Computed values

compound	case	functional	remark	stable charge across the gap of Ge [e]
interstitial H near the interface of GeO2 on Ge(001)	0.3 Å into the amorphous GeO2 from interface 2, bonded to 1 O at charge +1, bonded to 1 O at charge -1	DFT-r2SCAN	one site in one model; shallow levels aren't counted	1